Calculated properties

crystal; space group; case; theory; remark; result
Hf2ZrNbO8; Pmm2; -2.4% biaxial strain in the (010) plane; MACE-MPA-0 (machine-learned potential); -; "energy relative to the unstrained structure 11.77 meV/atom; average in-plane stress (σ_xx + σ_yy)/2 (tensile > 0) -7.168 GPa"
YRu3SnSi; #187; +2.4% (0001) biaxial strain; PET-OMat-S (machine-learned potential); -; "energy relative to the unstrained structure 12.59 meV/atom; average in-plane stress (σ_xx + σ_yy)/2 (tensile > 0) 4.413 GPa"
Ni2CuZn3; P4/mmm; +2% biaxial strain in the (110) plane; PET-OMat-S (machine-learned potential); -; "energy relative to the unstrained structure 5.246 meV/atom; average in-plane stress (σ_xx + σ_yy)/2 (tensile > 0) 3.157 GPa"
vacancy-ordered double perovskite Cs2TeI6; -; uniaxial strain ∥ [111]: +2%, transverse dimensions constant; MACE-MPA-0+D3(BJ) (machine-learned potential); -; "energy relative to the unstrained structure 1.261 meV/atom; axial stress under uniaxial loading (tensile positive) 0.425 GPa"
SrSbP; #129; +2.4% (001) biaxial strain; DFT (r2SCAN); -; "energy relative to the unstrained structure 11.78 meV/atom; average in-plane stress (σ_xx + σ_yy)/2 (tensile > 0) 2.584 GPa"
W2SSe3; P-6m2; -2% uniaxial strain along [11-20]; PET-MAD-S 1.6+D3(BJ) (machine-learned potential); -; "energy relative to the unstrained structure 5.055 meV/atom; axial stress under uniaxial loading (tensile positive) -4.089 GPa"
ordered W0.5Mo0.5Si2; #3; -3% (001) biaxial strain; DFT (r2SCAN); doubtful: it includes the strain energy of another functional's geometry; energy relative to the unstrained structure 46.42 meV/atom
ordered Ga0.6Al0.4As0.8Sb0.2; #160; +1.6% (0001) biaxial strain, out-of-plane dimension fixed; PET-MAD-S 1.6 (machine-learned potential); -; "energy relative to the unstrained structure 5.516 meV/atom; average in-plane stress (σ_xx + σ_yy)/2 (tensile > 0) 2.238 GPa"
ordered InTe0.5Se0.25S0.25; #156; uniaxial strain ∥ [11-20]: +1%, transverse dimensions constant; PBE+D3(BJ); -; "energy relative to the unstrained structure 0.313 meV/atom; axial stress under uniaxial loading (tensile positive) 0.569 GPa"
WTe2; -; two-dimensional crystal, strained -1.5% along both in-plane axes; Stillinger-Weber (force field); -; "energy relative to the unstrained structure 5.513 meV/atom; avg. in-plane σ_2D (tension > 0) -1.644 N/m"
KLaTi2O6; #38; +3.38% [100]/[001] shear strain; MACE-MPA-0 (machine-learned potential); -; "energy relative to the unstrained structure 4.040 meV/atom; shearing stress (τ) 3.134 GPa"
MgGeN2; #156; +1.6% uniaxial deformation along [0001]; PBE+D3; -; "energy relative to the unstrained structure 2.416 meV/atom; axial stress under uniaxial loading (tensile positive) 4.089 GPa"
NaBH8O7; P-1; +2% biaxial strain in the (001) plane; PBE+D3(BJ); -; "energy relative to the unstrained structure 0.612 meV/atom; average in-plane stress (σ_xx + σ_yy)/2 (tensile > 0) 0.941 GPa"
LiBiS2; #123; +2.25% (001) biaxial strain; CHGNet 0.3.0 (machine-learned potential); -; "energy relative to the unstrained structure 7.700 meV/atom; average in-plane stress (σ_xx + σ_yy)/2 (tensile > 0) 2.585 GPa"
ordered NiPtGe0.5Si1.5; #6; +1.6% uniaxial deformation along [010]; DFT (PBE); -; "energy relative to the unstrained structure 1.243 meV/atom; axial stress under uniaxial loading (tensile positive) 1.708 GPa"
RhCuAl4; #97; -2% uniaxial deformation along [001]; PET-OMAD-S (machine-learned potential); -; "energy relative to the unstrained structure 2.752 meV/atom; axial stress under uniaxial loading (tensile positive) -3.104 GPa"